| Crystal | Space group | System | Functional | Remark | Substitution energy E_sub [eV] |
|---|---|---|---|---|---|
| CuAg5Mg2 | Pbam, orthorhombic | Au dopant on a Mg site, 1 in every 8 substituted | vdW-DF3-opt2 | doubtful: it includes the strain energy of another functional's geometry | 0.4 |
| In2Hf | P4/mmm, tetragonal | Sn dopant on an In site, 1 in every 16 substituted | HSE06 | - | -0.4 |
| NiAs-type TiSe | P63/mmc, hexagonal | Cr dopant on a Ti site, 1 in every 18 substituted | PET-OMat-S (machine-learned potential) | - | 1.8 |
| CaLaGaSi | Amm2 | Ge substituting for Si, 1 in 7 | r2SCAN | - | -0.3 |